DFT results

crystal	space group	case	functional	remark	result
ordered Ga0.125Al0.875N	Cm, no. 8	point defect Nb_Al, ordered alloy, Wyckoff position 4b, coordinated by 4 N at an average distance of 1.89 Å	DFT (r2SCAN)	the spin is unsure	number of unpaired electrons (q = +2) 0.0; number of unpaired electrons (q = +1) 1; number of unpaired electrons (q = 0) 2; number of unpaired electrons (q = -1) 3; m_loc(Nb), q = +1, PAW-sphere projection 0.71 μB; m_loc(Nb), q = 0, PAW-sphere projection 1.35 μB
amorphous Ga-Zn mixed oxide with a molar Ga-to-Zn ratio of 1:2	-	O atom (bonded to 2 Ga and 1 Zn; 3.20 Å from the defect) at interstitial H (charge -1; as a hydroxyl; nearest metals Zn at 2.4 Å, Zn at 2.4 Å, Zn at 2.7 Å, Zn at 2.9 Å and Ga at 3.3 Å)	HSE06 on r2SCAN geometries	such values missed their lab check; a learned potential made the glass; metals trap two of the electrons, and in HSE06 such forms are almost never as stable as charge +1; includes a lasting rearrangement of the glass	¹⁷O quadrupolar coupling constant C_Q 5.65 MHz